DFT results

With r²SCAN, we obtain for Mg₃CdBeSeTe₄ [Cm, no. 8] an atomic volume of 30.1 Å³ per atom.